At the r2SCAN level, interstitial O in rutile SnO2 (space group P42/mnm) (charge 0) (remark: such values missed their lab check, which had only other elements) shows an initial-state chemical shift of the tin 3d binding energy for one atom 2.0 Å from the centre of the defect, referenced to the perfect lattice of 0.04 eV, an initial-state chemical shift of the tin 3d binding energy for one atom 2.2 Å from the centre of the defect, referenced to the perfect lattice of 0.19 eV, an initial-state chemical shift of the tin 3d binding energy for one atom 2.7 Å from the centre of the defect, referenced to the perfect lattice of 0.05 eV, an initial-state chemical shift of the tin 3d binding energy for one atom 3.1 Å from the centre of the defect, referenced to the perfect lattice of 0.06 eV and an initial-state chemical shift of the tin 3d binding energy for one atom 3.4 Å from the centre of the defect, referenced to the perfect lattice of 0.03 eV.